DFT results

AlB3P4 [P-43m], +1.5% uniaxial strain along [111] by B3PW91 -> calculated band gap 2.16 eV
GeSi3C3Sn [C2], +1.5% biaxial strain in the (001) plane by GGA-PBEsol -> calculated band gap 0.22 eV
WMoTe4 [Pmmn], -1.5% uniaxial strain along [001] by HSE06@PBE -> calculated band gap 1.16 eV
InPbAsI2 [P-6m2], on the lattice of YPbAsI2 by HSE06 hybrid DFT -> calculated band gap 0.00 eV
GeSi4C5 [R3m] by GGA-PBE -> calculated band gap 1.74 eV
Zr4CSb4 [I4/mmm], on the lattice of Zr4CAs4 by HSEsol -> calculated band gap 0.00 eV
ordered Ga0.5Al0.5N [P4/mmm], -2% uniaxial strain along [001] by GW (G₀W₀@PBE) -> calculated band gap 1.83 eV
YScN2 [P3m1], +3% uniaxial strain along [0001] by LDA (VWN) -> calculated band gap 0.00 eV
6H-silicon carbide, +2% biaxial strain in the (0001) plane, other dimensions held by HSE06@PBE -> calculated band gap 2.85 eV; vs measured: unstrained SiC (6H, P63mc): band gap 3.02 eV (0 K, indirect)
Na6ZnSn2 [C2/m], -0.8% biaxial strain in the (010) plane by r2SCAN meta-GGA (remark: doubtful: the gap is so narrow that the bands may be crossed or inverted) -> calculated band gap 0.09 eV
CaCH2O3Cl [C2/m] by GGA-PBEsol -> calculated band gap 3.50 eV
Ta3Ti2C5 [C2/m], +0.75% uniaxial strain along [010] by GGA-PBEsol -> calculated band gap 0.00 eV